Within DD-PBE0 on r2SCAN+rVV10 geometries, the perovskite polymorph of SrTiO3 (monoclinic Cc film, (111) orientation, biaxial strain of +0.5%) (remark: not checked against measurements; its symmetry isn't settled) is found to have a calculated band gap of 3.5 eV.
wurtzite Al0.75Sc0.25N with Be on 6.25% of the cation sites and compensating vacancies on 2.08% of the N sites (stress-free, one quasi-random Al33Sc12Be3N47 cell) was studied in r2SCAN+rVV10 (remark: this method missed its lab check), where its electromechanical coupling kt² equals 14.8 %.
Hf on Ca's site in CaF2 in Fm-3m was studied in DFT-HSE06, where its distance from the Hf atom to its nearest neighbour, F (charge -1) equals 2.13 Å, its displacement of the Hf atom from the lattice site (charge -1) equals 0.44 Å, its distance from the Hf atom to its nearest neighbour, F (charge -2) equals 2.28 Å and its displacement of the Hf atom from the lattice site (charge -2) equals 0.45 Å.
solid Zn4(dmae)4(Me)4 (molecular crystal, SG P42/n, 2 f.u./primitive cell) was studied in PBE0-D4//rev-vdW-DF2 (remark: the same calculation in rev-vdW-DF2 missed its lab check on differences between like compounds; melting and decomposition are ignored; this method overstates metal-organics' vapor pressures, on average over tenfold), where its log10 of the vapor pressure in Pa (25 °C) equals -5.1, its log10 of the vapor pressure in Pa (150 °C) equals 1.5, its log10 of the vapor pressure in Pa (200 °C) equals 3.2, its log10 of the vapor pressure in Pa (250 °C) equals 4.5 and its sublimation temperature at a vapor pressure of 1 Torr equals 440 K.
Within ωB97M-V/SMD//B3LYP-D4, the aqueous cleavage of the Si-Cl bond of SiCl3-Cl by water (helped by HF) (3 further explicit waters, etchant at 1 mol/L, associative path) (remark: this method missed its lab check; the change with temperature is unreliable) is found to have a Gibbs energy barrier at 80 °C (largest rise from the reactants or any minimum reached first) of 64.1 kJ/mol and a log10 of the Eyring rate per bond in s⁻¹ (80 °C, 1 mol/L of etchant) of 3.4.
L21 AlScPd2 was studied in DFT-HSE06 (remark: not checked against measurements; the lattice has imaginary phonons at 295 K in one or more functionals), where its ballistic conductance per area (across the (001) plane) equals 0.698 ×10¹⁵ S/m², its ballistic conductance per area (across the (110) plane) equals 0.793 ×10¹⁵ S/m², its ballistic conductance per area (across the (111) plane) equals 0.858 ×10¹⁵ S/m² and its ballistic conductance per area (mean over all planes) equals 0.789 ×10¹⁵ S/m².
the gas-phase dissociation WH4⁺ → WH3 + H⁺ was studied in ωB97M-V//ωB97X-D3(BJ) (remark: not checked against measurements), where its dissociation energy at 0 K equals 7.50 eV.
A V_Hf center in hafnium(IV) silicate in I41/amd, No. 141 (charge -3, spin 1/2, about Cs symmetry, nucleus: Si with 4 O at 1.60 to 1.69 Å, 1.69 Å from the atom with the most spin) was studied in DFT-HSE06 (remark: this charge is never the stable one), where its net spin on the atom (in its Voronoi cell) equals -0.004 electrons, its net s spin on the atom (in its PAW sphere) equals -0.004 electrons, its net p spin on the atom (in its PAW sphere) equals -0.009 electrons and its net d spin on the atom (in its PAW sphere) equals 0.003 electrons.